Al$_6$Se$_5$S (P3m1, no. 156), at a pressure of 1 GPa
functional: r²SCAN+D3(BJ)
mean atomic volume: 24 A^3/atom